Calculations on Li2Be2AsP (P4/nmm) with DFT-r2SCAN yield a computed band gap of 1.30 eV.

Calculations on Mg$_{5}$Pd$_{5}$Sb (Pmm2, no. 25) with r2SCAN+rVV10 yield a density of 6.84 g/cm³, an energy above competing phases of 64 meV/atom, a cohesive energy of 3.72 eV/atom and a states at Fermi level of 0.36 per eV per atom.

Calculations on Li$_{2}$Ni$_{6}$RhH$_{9}$ (P-31m, no. 162) with DFT-r2SCAN yield a phonon-limited resistivity at 300 K along the best direction in r2SCAN of 15.31 μΩ cm, a ratio of the highest to the lowest resistivity by direction in r2SCAN of 1.74, a phonon-limited resistivity at 77 K by Ziman's formula in r2SCAN of 1.60 μΩ cm, a rise of the phonon-limited resistivity with temperature at 300 K of 0.545 % per K, a Drude lifetime of the electrons at 300 K in r2SCAN of 18.9 fs and a plasma energy in r2SCAN of 3.81 eV.

Calculations on Ti$_{2}$TaRe$_{3}$ (P4/mmm, no. 123) with r2SCAN, with independent particles yield a film's extinction coefficient k at 365 nm of 2.67 and a film's refractive index n at 365 nm of 4.16.

With r2SCAN+rVV10, we obtain for AgGaSi2P4 (I-42m) a shear modulus of 50 GPa and a Young's modulus of 127 GPa.

With DFT-HSE06, we obtain for neodymium mononitride (P6$_{3}$mc, no. 186) (remark: 4f levels left out) a computed least direct gap of 2.57 eV.

With Eliashberg theory (on r2SCAN's linear response, with PBEsol's spin-orbit correction), we obtain for merenskyite (palladium ditelluride) a coherence length without defects in r2SCAN, with any correction for spin-orbit coupling of 472 nm, a product of λ and the phonons' mean square energy in r2SCAN, with any correction for spin-orbit coupling of 79 meV² and a logarithmic mean energy of the phonons that couple in r2SCAN, with any correction for spin-orbit coupling of 9.8 meV.

Calculations on a (10-2)-oriented surface of TaNbN$_{2}$ (Pm, no. 6) with DFT-r2SCAN yield a surface energy of 2.99 J/m2.